First-principles data

compound  symmetry  functional  result
Y2GeTe  R-3m  r2SCAN+rVV10  nearest neighbours (Y–Ge) 2.89 Å; nearest neighbours (Y–Te) 3.15 Å
C12H10N2O7S2Zn2  P-1  r2SCAN+rVV10  nearest neighbours (H–O) 0.98 Å; nearest neighbours (H–C) 1.08 Å; nearest neighbours (N–C) 1.32 Å; nearest neighbours (C–C) 1.36 Å; nearest neighbours (O–S) 1.49 Å; nearest neighbours (Zn–O) 1.95 Å
omega-Fe  -  r2SCAN meta-GGA  nearest neighbours (Fe–Fe) 2.40 Å
Nb2CuSb3  P-4m2  r2SCAN meta-GGA  nearest neighbours (Cu–Sb) 2.66 Å; nearest neighbours (Nb–Sb) 2.86 Å